Calculated properties

r²SCAN predicts that Ir2Al9 in P21/c has a unscreened plasma energy of free electrons of 3.13 eV, a least unscreened plasma energy over polarisations of 2.43 eV, a lowest plasmon of 18.31 eV, a sunlight absorbed by an opaque piece of 43 %, a daylight through a 10 nm film of 17 % and a width of hyperbolic range of 0.00 eV.
r²SCAN gives Sc6C2O3N in C2/m a unscreened plasma energy of free electrons of 3.93 eV, a least unscreened plasma energy over polarisations of 3.78 eV, a lowest plasmon of 1.36 eV, a width of clear window above plasmon of 0.39 eV, a sunlight absorbed by an opaque piece of 62 % and a daylight through a 10 nm film of 64 %.